a-InGaZnO (In:Ga:Zn = 1:2:1), O atom (bonded to 1 In and 2 Ga at 1.83 to 2.24 Å), undefected host, quenched structure no. 8
functional: DFT (r2SCAN)
remark: such values missed their lab check; a learned potential made the glass
¹⁷O quadrupolar coupling constant C_Q: 5.40 MHz
electric field gradient asymmetry parameter: 0.87

Hf0.5Zr0.5O2 with the monoclinic P21/c structure, N incorporated on 3.12% of anion sites, O-site vacancies (1.56%) providing charge compensation, Hf16Zr16O61N2 SQS supercell, one configuration, matched to the polar phase's (001) plane at -2% biaxial strain, own lowest-energy orientation
functional: DFT (r2SCAN)
remark: not checked against measurements
ΔE vs. polar Pca21 film: -52.6 meV per formula unit

ZrN [Fm-3m], interstitial Br (Br_i) diffusion, resting state: Br_N + kicked-out N, values at the highest TS for 3D diffusion, Br coordination: 4 N + 4 Zr, off-lattice host N
functional: DFT (r2SCAN)
q_Bader(Br): -0.62 e
bromine atomic volume V from Bader partitioning: 16.0 Å3

theta-Al2O3, H_i–Ga_Al complex, charge 0, spin 1/2, on the Al site with 4 O at a mean 1.77 Å, about C1 symmetry, nucleus: O with 1 Ga at 1.83 Å and 2 Al at 1.83 to 1.86 Å, 2.24 Å from the atom with the most spin
functional: hybrid DFT (HSE06)
remark: this charge is never the stable one
site-projected net spin of p character (PAW sphere): 0.041 electrons

an extra Nb atom in amorphous W64B20N16, relaxed from the largest voids, mean over sites
functional: DFT (r2SCAN)
remark: not checked against measurements; a learned potential made the glass
solution energy with respect to elemental bulk Nb: -0.18 eV

amorphous In-Ga-Zn oxide (In:Ga:Zn = 1:3:6), O atom (bonded to 1 Ga and 2 Zn; 3.47 Å from the defect) at an O vacancy holding one H (charge -1; as H on metal; the missing O was bonded to 1 Ga and 3 Zn; nearest metals Zn at 1.7 Å, Ga at 1.8 Å, Zn at 2.1 Å, Zn at 2.1 Å and Ga at 3.4 Å)
functional: DFT (r2SCAN)
remark: such values missed their lab check; a learned potential made the glass; it may ionize in a larger cell; metals trap two of the electrons, and in HSE06 such forms are almost never as stable as charge +1
¹⁷O quadrupolar coupling constant C_Q: 4.59 MHz
electric field gradient asymmetry parameter: 0.49

hexagonal La2O3 [P-3m1], Ge on La's site next to a vacancy of O, charge +1, on the O site with 4 La at 2.37 to 2.45 Å, atom: Ge with 3 O at 1.90 to 1.92 Å, part of the defect
functional: PBEsol ΔSCF on r2SCAN geometries
remark: such values missed their lab check
Ge 2p core-level binding energy shift relative to substitutional Ge on the La site in charge state +1: -0.97 eV

gaseous PbH2, name: lead dihydride
functional: binary-encounter-Bethe (BEB) theory on G0W0 levels//ωB97X-D3(BJ)
remark: this method missed its lab check; too low, as an outer core shell is left out
peak value of the total electron ionisation cross-section Q_ion: 6.03 Å²

zinc-blende GaAs, Ir_Ga, charge 0, spin 1, about Cs symmetry, nucleus: Ir with 4 As at 2.38 to 2.41 Å, part of the defect and with the most spin
functional: PBEsol on HSE06 geometries
remark: transition-metal guests' couplings missed their lab check; the ground state is unsure; the orbital term is left out, and may be large; the isotropic part lacks core polarization
anisotropic ¹⁹³Ir hyperfine constant b (A∥ = a + 2b): -8.78 MHz

a-InZnO (In:Zn = 2:1), In atom (bonded to 5 O; to 6 O without the defect; 2.15 Å from the defect) at an O vacancy (charge +2; the missing O was bonded to 2 In and 1 Zn; nearest metals Zn at 1.5 Å, In at 2.1 Å, Zn at 2.7 Å, In at 2.9 Å and Zn at 3.1 Å)
functional: LAK on r2SCAN geometries
remark: such values missed their lab check, which had only other elements; a learned potential made the glass
quadrupole coupling constant C_Q of ¹¹⁵In: -239 MHz

a-InZnO (In:Zn = 1:2), O atom (neighbours Zn at 2.04 Å (which has 4 O), In at 2.12 Å (5 O), In at 2.16 Å (6 O), In at 2.25 Å (6 O)), quenched sample no. 1, free of defects, convolved with a 1 eV broadening function, energies calibrated on the observed peak of ZnO
functional: r2SCAN with a full core hole
remark: not checked against measurements; a learned potential made the glass
absolute height of the 1st of 2 peaks in the oxygen K-edge absorption spectrum: 0.94 Mb
oxygen K-edge photoabsorption cross section at peak 2 of 2: 1.01 Mb

Si(111)-2×2 with adatoms plus rest atoms, clean, Al atom (in C2H6Al; bonded to 2 C, and to 2 Si of the surface) of reacted AlMe3 (split into C2H6Al (on Si) and CH3 (on Si)), areal coverage of 0.65 per square nanometer
functional: PBEsol ΔSCF on r2SCAN+rVV10 geometries
remark: its lab check passed, but had no case like this; the real surface's full reconstruction is left out; its calibration, in a metal, may not carry over; other products may be lower
Al 2p3/2 binding energy (referenced to the vacuum level of the adsorbate-free surface, calibrated to one measured line): 76.91 eV